Calculated properties

## monoclinic neptunium disilicide (#15), substitutional Nb on the Np site, 1 in every 8 substituted
LDA results
remark: doubtful: it includes the strain energy of another functional's geometry
substitution energy E_sub: 0.35 eV

## monoclinic Ba3Zn4Ga2 (#12), substitutional Al on the Zn site (next to 2 Ga and 1 Zn), 1 in every 12 substituted
PBEsol results
substitution energy E_sub: -0.06 eV

## tetragonal SrMgIrGe2 (#119), substitutional Pb on the Ge site, 1 in every 10 substituted
PET-OMAD-S (machine-learned potential) results
substitution energy E_sub: 1.07 eV

## Ge6S3SeTe2 (P1), Sb substituting for Te (site 1 of 2), 1 in 4
LDA results
substitution energy E_sub: 0.55 eV

## La3NOS2 (C2/m), Cl substituting for S (6-fold site), 1 in 8
r²SCAN results
substitution energy E_sub: 0.56 eV

## TaSn2S4Se2, Cl substituting for S (next to 3 Sn) in a sheet, 1 in 12
PBEsol results
substitution energy E_sub: -0.62 eV

## orthorhombic CaMg5Ga2 (#71), substitutional Cd on the Ga site, 1 in every 6 substituted
PBEsol results
substitution energy E_sub: 0.25 eV

## tetragonal Mg2Ir5GaB2 (#127), substitutional Co on the Ir site (4-fold site), 1 in every 20 substituted
SevenNet-0 (machine-learned potential) results
substitution energy E_sub: 0.12 eV

## monoclinic Sr2LaTaO6 (#14), substitutional Ba on the La site, 1 in every 4 substituted
r2SCAN+D3(BJ) results
substitution energy E_sub: 4.70 eV

## face-centered cubic palladium, substitutional Li dopant, 1 in every 27 substituted
HSE06 results
remark: doubtful: it includes the strain energy of another functional's geometry
substitution energy E_sub: -1.49 eV

## hexagonal NaBC (#194), substitutional Si on the B site, 1 in every 18 substituted
LAK results
remark: doubtful: it includes the strain energy of another functional's geometry
substitution energy E_sub: 2.37 eV

## cubic ScTaRuIr (#216), substitutional Mo on the Ta site, 1 in every 8 substituted
r2SCAN+SOC results
substitution energy E_sub: 1.42 eV